First-principles data

With r²SCAN, we obtain for the Mg$_{\mathrm{Zr}}$-N$_{\mathrm{O}}$ complex in monoclinic zirconia (charge +3, on the O site with 3 Zr at 2.05 to 2.16 Å) (remark: such values missed their lab check, which had only other elements) an initial-state Zr 3d binding-energy shift from the perfect crystal (one atom 2.9 Å from the defect's centre) of 0.90 eV, an initial-state Zr 3d binding-energy shift from the perfect crystal (one atom 3.4 Å from the defect's centre) of 0.50 eV and an initial-state Zr 3d binding-energy shift from the perfect crystal (one atom 3.8 Å from the defect's centre) of 0.76 eV.